the second transition state in the aqueous cleavage of the Si-Ge bond of Si(OH)F2-GeH3 (a cluster model of SiGe) by OH⁻ (3 further explicit waters, etchant at 1 mol/L, associative path; at this point: Si-Ge breaks) was studied in B3LYP-D4/C-PCM, where its d(Si–Ge) for the bond to the leaving group equals 3.123 angstrom and its absolute value of the imaginary frequency equals 116 1/cm.
Within B3LYP-D4/C-PCM, the initial intermediate in aqueous-phase Si–Ge bond breaking by HF₂⁻ in the SiH₂(GeH₃)–GeH₃ cluster model of SiGe (no further explicit waters, etchant at 1 mol/L, associative path; at this point: adduct) is found to have a d(Si–Ge) for the bond to the leaving group of 2.394 angstrom, a Si–F distance to the incoming group of 1.768 angstrom and a new bond–leaving group bond angle of 95 °.
Within B3LYP-D4/C-PCM, TS2 for the aqueous H₂O₂ oxidation of the Si-Ge bond in the SiH₂(GeH₃)-GeH₃ cluster model of SiGe (6 further explicit waters, etchant at 1 mol/L, multistep oxidation; at this point: Ge-O forms, Si-Ge breaks, O-O breaks and 3 H transfers) is found to have a d(Si–Ge) for the bond to the leaving group of 2.562 angstrom and an absolute value of the imaginary frequency of 473 1/cm.
TS1 of aqueous Si-Ge oxidation by H₂O₂ in the SiGe cluster model Si(GeH₃)(OH)₂-GeH₃ (6 further explicit waters, etchant at 1 mol/L, multistep oxidation; at this point: Si-O forms and H transfer) was studied in B3LYP-D4/C-PCM, where its d(Si–Ge) for the bond to the leaving group equals 2.407 angstrom, its absolute value of the imaginary frequency equals 479 1/cm, its r(Si–O, forming) equals 1.994 angstrom and its entering group–reaction centre–leaving group angle equals 87 °.